Mg3Cd5Se16 (P-1), temperature: 300 / Boltzmann equation in PET-MAD, on a structure that the potential relaxed and DFT didn't / average phonon thermal conductivity at 300 K from Boltzmann transport with an ML potential 1.46 W/m·K / MLIP-BTE average κ_lat at 300 K with no isotope scattering 1.47 W/m·K / average phonon broadening relative to mode frequency at 300 K from the BTE with a machine-learning force field 3.02 % / relative coherence contribution to the lattice thermal conductivity at 300 K (BTE, machine-learned potential) 16.15 % / relative contribution of four-phonon processes to the scattering of heat-carrying modes at 300 K, from the Boltzmann transport equation with a machine-learned potential 8.0 % / phonon mean free path at 50% cumulative lattice thermal conductivity at 300 K (BTE, machine-learning potential) 33.5 nm
CsCdZnSnP3 (Ama2), temperature: 300 / Boltzmann equation in PET-MAD, on a structure that the potential relaxed and DFT didn't / average phonon thermal conductivity at 300 K from Boltzmann transport with an ML potential 4.11 W/m·K / phonon thermal conductivity in the direction of highest conductivity at 300 K from Boltzmann transport calculations with an ML potential 4.39 W/m·K / MLIP-BTE phonon thermal conductivity at 300 K, minimised over all directions 3.61 W/m·K / anisotropy factor κ_lat(max)/κ_lat(min) at T = 300 K from the BTE with MLIP force constants 1.21 / MLIP-BTE average κ_lat at 300 K with no isotope scattering 4.15 W/m·K / average phonon broadening relative to mode frequency at 300 K from the BTE with a machine-learning force field 1.86 %
chalcopyrite MgSiAs2, temperature: 300 / Boltzmann equation in PET-MAD, on a structure that the potential relaxed and DFT didn't / average phonon thermal conductivity at 300 K from Boltzmann transport with an ML potential 25.25 W/m·K / phonon thermal conductivity in the direction of highest conductivity at 300 K from Boltzmann transport calculations with an ML potential 25.78 W/m·K / MLIP-BTE phonon thermal conductivity at 300 K, minimised over all directions 24.98 W/m·K / anisotropy factor κ_lat(max)/κ_lat(min) at T = 300 K from the BTE with MLIP force constants 1.03 / MLIP-BTE average κ_lat at 300 K with no isotope scattering 25.53 W/m·K / average phonon broadening relative to mode frequency at 300 K from the BTE with a machine-learning force field 0.50 %
CuAlS2 (P-4m2), temperature: 300 / Boltzmann equation in PET-MAD, on a structure that the potential relaxed and DFT didn't / average phonon thermal conductivity at 300 K from Boltzmann transport with an ML potential 8.53 W/m·K / phonon thermal conductivity in the direction of highest conductivity at 300 K from Boltzmann transport calculations with an ML potential 9.75 W/m·K / MLIP-BTE phonon thermal conductivity at 300 K, minimised over all directions 6.09 W/m·K / anisotropy factor κ_lat(max)/κ_lat(min) at T = 300 K from the BTE with MLIP force constants 1.60 / MLIP-BTE average κ_lat at 300 K with no isotope scattering 8.58 W/m·K / average phonon broadening relative to mode frequency at 300 K from the BTE with a machine-learning force field 3.09 %